| Formula | Symmetry | Method | Remark | Energy relative to the ordered F-43m structure [meV per atom] |
|---|---|---|---|---|
| MgScRhPt | P-42m | HSE12s | doubtful: it includes the strain energy of another functional's geometry | -3.862 |
| GaCoRuZr | P4/nmm | MACE-MPA-0 (machine-learned potential) | - | -8.499 |
| RhRuZrMg | P-42m | DFT-HSE06 | doubtful: it includes the strain energy of another functional's geometry | 15.69 |
| InAgIrMg | P4_2/mmc | DFT-r2SCAN | doubtful | 12.84 |
| IrCaNaH6 | P4_2/mmc | DFT (LDA) | - | 5.996 |
| IrMoTaMn | P4_2/mmc | PET-OMat-S (machine-learned potential) | - | -22.07 |
| SnSiO4 | P4_122 | OFR2 | - | 25.02 |
| ZrNH | P4/nmm | LAK | doubtful: it includes the strain energy of another functional's geometry | 165.7 |